Calculated properties

With PBEsol, we obtain for trigonal Cu₃In₂ (space group P3̄m1, No. 164) an average DOS within approximately ±0.4 eV of the Fermi level of 0.238 states/eV per atom.

Calculations on Bi incorporated on the As sublattice (BiAs) in trigonal CaMn₂As₂ (space group P3̄m1, No. 164) (1 in every 12 substituted) with HISS yield a calculated largest E_g near the Fermi energy of 1.286 eV, a calculated E_LUMO − E_HOMO of 1.286 eV, a net spin magnetisation per cell of 0.000 μ_B and a max. atomic spin moment m_s of 4.583 μ_B.

Calculations on rhombohedral NaLuSe₂ (space group R3̄m, No. 166) with LDA (remark: doubtful: it includes the strain energy of another functional's geometry) yield a formation energy of -1.65 eV per atom.

Calculations on monoclinic Na₂PdZnO₄ (space group P2/m, No. 10) with MACE-MPA-0 (machine-learned potential) yield a shear modulus (VRH average) of 43.76 GPa, a Young's modulus E in the Hill approximation of 112.1 GPa, a Hill-averaged Poisson ratio of 0.281, a longitudinal sound velocity v_l (polycrystalline) of 5.282 km/s, a transverse elastic wave velocity in the polycrystal of 2.914 km/s and an elastic Debye temperature θ_D of 430.2 K.

Calculations on a neutral Pd vacancy (site 1 of 5) in Sc3Pd12Sb (space group P4/mmm) (32-atom cell, from the pure elements) with SevenNet-0 (machine-learned potential) yield a formation energy of 1.68 eV.

With optB86b-vdW, we obtain for tetragonal La₂Cu₂Ga (space group P4/mbm, No. 127) (remark: doubtful: it includes the strain energy of another functional's geometry) a formation energy of -0.33 eV per atom.

With PBEsol, we obtain for trigonal CrMoCN (space group P3m1, No. 156) (remark: without LO-TO splitting) a highest Γ-point phonon frequency of 714 cm⁻¹.

With r2SCAN+D3(BJ)-ATM, we obtain for a neutral missing Ru atom (VRu) (next to 2 Cu, 6 Ru and 6 Ta) in orthorhombic Ta₃Ru₄Cu (space group Pmmm, No. 47) (supercell size: 32 atoms) an average DOS within approximately ±0.4 eV of the Fermi level of 0.424 states/eV per atom.